r²SCAN+rVV10 gives the reaction O-Ga(NMe2)2* + NH3 → O-Ga(NH2)(NMe2)* + HNMe2 (co-reactant's ligand exchange; following O-H* + Ga(NMe2)3 → O-Ga(NMe2)2* + HNMe2; the grafted Ga is bonded to one O and one OH of the surface) on α-cristobalite SiO2(101) with 4.9 single silanols per nm² (1.63 nm² cell) (remark: the saddle covers only a later part of the step; charges from the smooth valence density) a net charge on the reacting O atom from Bader analysis of the transition state of -1.53 e and a net charge on the reacting Ga atom from Bader analysis of the transition state of 1.74 e.